Computed values

* Ba3Zn4Ge2 (space group C2/m), neutral Ge vacancy, 27-atom cell, from the pure elements: HSE (remark: doubtful: it includes the strain energy of another functional's geometry) energy of formation 1.88 eV
* cristobalite-type PNO (space group No. 24), neutral native oxygen interstitial, 48-atom supercell, elemental reference states: vdW-DF (remark: doubtful: it includes the strain energy of another functional's geometry) energy of formation 1.14 eV
* CrNi14Ga (space group No. 123), neutral gallium on the nickel site (site 3 of 5), 32-atom supercell, elemental reference states: r²SCAN energy of formation -0.92 eV
* RbNaPtAs2 (space group No. 15), neutral sodium vacancy, 30-atom supercell, elemental reference states: GGA-PBEsol energy of formation 1.16 eV
* HfGa2 (space group Cmmm), neutral Hf vacancy, 36-atom cell, Hf-rich: r²SCAN energy of formation 2.28 eV
* Si4C3Ge (space group No. 31), neutral silicon vacancy (next to 3 C and 1 Ge), 32-atom supercell, elemental reference states: r²SCAN energy of formation 0.60 eV
* IrWO5 (space group No. 38), neutral oxygen vacancy (next to 1 Ir and 1 W), 28-atom supercell, elemental reference states: mBEEF (remark: doubtful: it includes the strain energy of another functional's geometry) energy of formation 3.74 eV
* YRuAl11 (space group No. 2), neutral aluminum vacancy (next to 10 Al), 26-atom supercell, elemental reference states: r²SCAN energy of formation -0.11 eV
* Cd4SSe3 (space group No. 38), neutral native selenium interstitial, 32-atom supercell, elemental reference states: r²SCAN energy of formation 1.49 eV
* Ba2Au3Ge (space group Pmm2), neutral Ba vacancy (next to 8 Au and 4 Ge), 24-atom cell, from the pure elements: r2SCAN+D3(BJ) energy of formation 3.42 eV
* La8SiBi5 (space group No. 82), neutral bismuth vacancy (site 1 of 2), 28-atom supercell, elemental reference states: HSE (remark: doubtful: it includes the strain energy of another functional's geometry) energy of formation 3.55 eV
* La2ScAg (space group No. 99), neutral silver vacancy, 32-atom supercell, elemental reference states: MACE-MPA-0 (machine-learned potential) energy of formation 1.25 eV
* MgCdIn4O8 (space group No. 160), neutral magnesium on the indium site (6-fold site), 28-atom supercell, elemental reference states: GGA-PBEsol energy of formation -0.57 eV
* HfZr3P4 (space group Pm-3m), neutral C interstitial, 32-atom cell, from the pure elements: r²SCAN (remark: doubtful) energy of formation 3.25 eV
* La5Co2Ge (space group No. 69), neutral lanthanum vacancy (14-fold site), 32-atom supercell, elemental reference states: HSE (remark: doubtful: it includes the strain energy of another functional's geometry) energy of formation 0.31 eV
* Ca2MgZn4Ge3 (space group P-4m2), neutral Ca vacancy, 30-atom cell, from the pure elements: GGA-PBEsol energy of formation 2.74 eV
* Ga2Al2P3As (space group No. 1), neutral arsenic on the phosphorus site (site 5 of 6), 32-atom supercell, elemental reference states: DFT-LDA (remark: doubtful: it includes the strain energy of another functional's geometry) energy of formation 0.18 eV
* Fe4Pt3Pd (space group No. 123), neutral palladium vacancy, 32-atom supercell, elemental reference states: GGA-PBEsol energy of formation 2.28 eV
* Zr6CoAs2 (space group P31m), neutral Zr interstitial, 27-atom cell, from the pure elements: GGA-PBEsol energy of formation 4.95 eV
* Zn4SeTe3 (space group No. 215), neutral native zinc interstitial, 32-atom supercell, elemental reference states: HSE (remark: doubtful: it includes the strain energy of another functional's geometry) energy of formation 2.60 eV
* TiTa (space group No. 123), neutral titanium on the tantalum site (8-fold site), Ti-rich environment, 32 atoms per supercell: r²SCAN energy of formation 0.23 eV
* K2As3 (space group No. 69), neutral arsenic vacancy (site 1 of 2), K-rich environment, 30 atoms per supercell: GGA-PBEsol energy of formation 0.37 eV
* Sn3Si4C3 (space group No. 1), neutral silicon vacancy (site 3 of 4), 30-atom supercell, elemental reference states: r2SCAN+D3(BJ)-ATM (remark: doubtful: a label or description may not fit the structure that was computed) energy of formation 0.05 eV
* Ta2NbW3C6 (space group No. 8), neutral tungsten vacancy (site 2 of 3), 24-atom supercell, elemental reference states: GAM (remark: doubtful: it includes the strain energy of another functional's geometry) energy of formation 4.32 eV
* cubic Laves phase YbFe2, neutral ytterbium vacancy, Yb-rich environment, 24 atoms per supercell: HSE (remark: doubtful: it includes the strain energy of another functional's geometry) energy of formation -0.18 eV
* NbMo3 (space group No. 123), neutral niobium vacancy, Nb-rich environment, 32 atoms per supercell: PET-OMat-S (machine-learned potential) energy of formation 4.01 eV
* La8Ru3Pt2 (space group P-1), neutral Ru vacancy (7-fold site), 26-atom cell, from the pure elements: r²SCAN energy of formation 0.77 eV
* Ta3CrAl2C2 (space group No. 156), neutral aluminum on the tantalum site (site 3 of 3), 32-atom supercell, elemental reference states: SCAN (remark: doubtful: it includes the strain energy of another functional's geometry) energy of formation 1.43 eV
* ZrTi3C3N (space group R3m), neutral Ti vacancy (site 3 of 3), 32-atom cell, from the pure elements: revTPSS (remark: doubtful: it includes the strain energy of another functional's geometry) energy of formation 7.20 eV
* Ta5Ru6Cu (space group No. 71), neutral tantalum vacancy (site 1 of 3), 24-atom supercell, elemental reference states: PET-OMat-S (machine-learned potential) energy of formation 1.97 eV
* BaCu (space group No. 166), neutral interstitial oxygen atom, Ba-rich environment, 28 atoms per supercell: optPBE-vdW (remark: doubtful: it includes the strain energy of another functional's geometry) energy of formation -4.86 eV
* BiGaSnTe (space group No. 160), neutral gallium on the bismuth site, 28-atom supercell, elemental reference states: MACE-MPA-0 (machine-learned potential) (remark: doubtful: it includes the strain energy of another functional's geometry) energy of formation 0.56 eV